When a surface Co atom (bonded to 9 Co, and to Hf of the adsorbate; 0.1 Å below the adsorbate-free surface's top heavy atom) beside the adsorbed product of the step HfCl4 → HfCl3* + Cl* on clean Co(0001) surface (surface coverage 1.19 nm⁻²) is calculated with RPBE ΔSCF on r2SCAN+rVV10 geometries (remark: its lab check passed, but had no case like this; its calibration, in a metal, may not carry over; the product may have lower forms; about the mean of a spin-split line), the Co 2p3/2 core-level binding energy relative to EF (calibrated against one experimental peak) is 778.38 eV.